{"compound": "Ti2CrNiIr2Al2", "space_group": "P-4m2", "method": "r²SCAN + SOC", "magnetic anisotropy constant K [MJ/m³]": -0.93, "magnetic anisotropy ΔE [meV per magnetic atom]": -0.32, "magnetic polarization J (spin only) [T]": 0.10}
{"compound": "MgIn2Al", "space_group": "I-4m2", "method": "DFT (r2SCAN)", "unscreened free-carrier plasma energy ħω_p [eV]": 9.34, "minimum Drude plasma frequency over polarization directions [eV]": 9.20, "lowest plasmon frequency [eV]": 12.03, "plasmonic quality factor −ε_1/ε_2 at 633 nm": 2.4, "opaque-surface solar absorptance α_sol [%]": 11, "visible light transmittance of a 10 nm film [%]": 12}
{"compound": "Cs2LiAlH6", "space_group": "P-3m1", "method": "DFT (r2SCAN)", "electron occupation of the 5p subshell per cesium atom": 6.0, "VBM-referenced center of mass of the occupied Cs 5p partial DOS [eV]": -7.88, "electron occupation of the 3p subshell per aluminum atom": 2.2, "VBM-referenced center of mass of the occupied Al 3p partial DOS [eV]": -2.51, "electron occupation of the 1s subshell per hydrogen atom": 1.4, "VBM-referenced center of mass of the occupied H 1s partial DOS [eV]": -1.82}
{"compound": "K2Sn2Se5", "space_group": "C2/c", "method": "r²SCAN+rVV10", "electron effective mass m* [m₀]": 0.50}
{"compound": "Y5SiBi2", "space_group": "Pnma", "method": "r²SCAN+rVV10", "magnetization M [μ_B/atom]": 0.12}
{"compound": "RbNiPuSe3", "space_group": "P2_1/m", "method": "r²SCAN+rVV10", "magnetization M [μ_B/atom]": 0.00}
{"compound": "VBi", "space_group": "Pmma", "method": "r²SCAN+rVV10", "electron occupation of the 3d subshell per vanadium atom": 3.9, "band center ε_3d − E_F of occupied V states [eV]": -1.70, "electron occupation of the 6s subshell per bismuth atom": 1.9, "band center ε_6s − E_F of occupied Bi states [eV]": -10.97, "electron occupation of the 6p subshell per bismuth atom": 3.3, "band center ε_6p − E_F of occupied Bi states [eV]": -2.92}
{"compound": "Sc2Au3Al5", "space_group": "Cmc2_1", "method": "DFT (r2SCAN)", "d_NN(Au–Al) [Å]": 2.52, "d_NN(Sc–Au) [Å]": 2.78, "d_NN(Sc–Al) [Å]": 2.95}
{"compound": "MgMnSi4O10", "space_group": "P4/ncc", "method": "r²SCAN+U", "m_e* in the ab plane [m₀]": 0.69, "conduction-band effective mass along c [m₀]": 0.60}
{"compound": "α-cadmium sulfate", "method": "DFT (r2SCAN)", "splitting of the top two valence bands [eV]": 0.00}
{"compound": "Dy4Si2O7S3", "space_group": "I4_1/amd", "method": "r²SCAN shifted to the HSE06 gap", "refractive index in the long-wavelength limit": 2.16, "high-frequency dielectric constant": 4.68, "index of refraction at 589 nm": 2.23, "Δn (long-wavelength limit)": 0.004, "Δn at 589 nm": 0.007, "constringence": 23}
{"compound": "CaZn2Si2", "space_group": "I4/mmm", "method": "DFT (r2SCAN)", "average volume per atom [Å³/atom]": 17.9}
{"compound": "Co4NiRh2Pt2", "space_group": "C2/m", "method": "DFT (r2SCAN)", "magnetization M [μ_B/atom]": 1.29}
{"compound": "ScHf2Ti3", "space_group": "P-62m", "method": "DFT (r2SCAN)", "R at λ = 450 nm [%]": 58, "R at λ = 550 nm [%]": 60, "R at λ = 633 nm [%]": 60, "R at λ = 650 nm [%]": 59}
{"compound": "Pd7Sn3", "space_group": "C2/m", "method": "DFT (r2SCAN)", "plasma frequency ω_p [eV]": 4.72, "square root of the mean-square Fermi velocity [×10⁵ m/s]": 5.49, "ρλ [×10⁻¹⁶ Ω m²]": 13.4, "lowest free-carrier plasma energy [eV]": 4.01, "ħω_p (max) [eV]": 5.45, "ρλ product along the best axis [×10⁻¹⁶ Ω m²]": 11.1}
{"compound": "hydrogen", "space_group": "P6_3/mmc", "method": "r²SCAN+rVV10", "electron effective mass m* [m₀]": 0.79}